Simulation summary

RhO(CHD)(ad) → RhO(ad) + CHD(ad) on rhodium (100), chd: 1,3-cyclohexadiene; rev-vdW-DF2 (remark: this method puts whole depositions too far uphill); reaction energy (each species adsorbed separately) -0.06 eV
elementary step CH3CH2I* → C2H5* + I* on I-covered Ir(111) with 4.8 preadsorbed I atoms per nm², A = 1.03 nm²; rev-vdW-DF2 (remark: not checked against measurements); reaction energy (each species adsorbed separately) -0.64 eV
Ru(10-10) whose terrace holds 4.4 F atoms per nm², etch step *RuF2 + *F → RuF3(g) (the Ru is an adatom, and takes F from the terrace), cell area 0.92 nm²; r²SCAN+rVV10 (remark: not checked against measurements; its electronic state is in doubt; r2SCAN+rVV10's magnetism here may be an artefact); reaction energy (to the adsorbed products, before desorption) 0.03 eV
elementary step N2O* → N2* + O* on O-covered Mo(110) with 10.7 preadsorbed O atoms per nm², A = 1.12 nm²; rev-vdW-DF2 (remark: not checked against measurements; the layer rearranges into a higher form than its reference, and a lower one may exist; an adsorbed state may be short-lived; it may split as it lands; the layer has a lower arrangement that the search missed); reaction energy (each species adsorbed separately) -3.02 eV
densified amorphous SiO2, reaction Si-O + NH3 → Si-NH2 + H-O of one molecule with one Si-O bond, at one 1.64 Å bond picked for a low transition state, with the attacked Si bonded to 4 O, and the leaving O to 2 Si at an angle of 122° to the bond; r²SCAN on r²SCAN+rVV10 geometries (remark: the same calculation in r2SCAN+rVV10 missed its lab check on reaction energies; the glass is a bond-switching model); reaction energy (from the free gas and the empty glass, negative if favourable) 0.21 eV
scission of surface-bound Ni(CO)4 into surface-bound Ni(CO)3 and CO on the Al/Ni termination of NiAl(110); optB88-vdW//rev-vdW-DF2 (remark: this method puts whole depositions too far uphill); reaction energy (each species adsorbed separately) -0.40 eV